DFT results

PBE+D3(BJ) predicts that the neutral sulfur vacancy (site 2 of 3) in Pd1 S6 Ta2 (space group #12) (supercell size: 27 atoms) has a DOS within ~0.4 eV of EF of 0.260 states/eV per atom.
SevenNet-0 (machine-learned potential) predicts that an atomically thin sheet of Nb2 S1 Se3 (remark: doubtful: the cell and its end members may not have kept one structure) has a mixing energy relative to isostructural NbS₂ and NbSe₂ sheets of -3.617 meV atom⁻¹.
PBEsol gives the (010) facet of Nb1 O4 W1 (space group #65) (10.6 Å slab) a work function of 4.65 eV.
PBE gives the (100) surface of Zn2CdO3 (space group Cmc21) (15.4 Å film) a computed electronic band gap of 0.72 eV.